First-principles data

Calculations on NaYPO4F (C2/m) with r2SCAN yield an a-axis lattice constant of 8.916 Å, a lattice parameter b of 6.936 Å and a unit-cell parameter c of 6.472 Å.